Calculated properties

With r2SCAN meta-GGA, we obtain for ordered MgSe0.5S0.5 [R-3m] a dimensionless Fröhlich hole–LO-phonon coupling strength of 2.1 and an electron polaron coupling constant α of 1.3.

Calculations on TbTlP2Se6 [P2_1] (evaluated at temperature T = 300 K) with r2SCAN+rVV10 yield a lattice thermal conductivity along the a axis within a single 100 nm grain of 0.56 W m⁻¹ K⁻¹, a κL ∥ b (within one 100 nm grain) of 0.61 W m⁻¹ K⁻¹ and an intragrain lattice thermal conductivity along c for a grain size of 100 nm of 0.34 W m⁻¹ K⁻¹.

With HSE06 + spin-orbit coupling, we obtain for electron transport in Ca5B3O9F [Cm] a thermopower at 300 K for a doping level of 1e+18 cm⁻³ of -422 μV/K, a thermopower at 300 K for a doping level of 1e+19 cm⁻³ of -230 μV/K and a thermopower at 300 K for a doping level of 1e+20 cm⁻³ of -78 μV/K.

Calculations on Sn2B2O5 [P1] with HSE06 hybrid DFT yield an electronic contribution to the dielectric constant of 4.15, a n of 2.04, a n_max − n_min of 0.056, a R (below Eg) of 0.117 and an electronic polarizability of 14.3 Å³ per formula unit.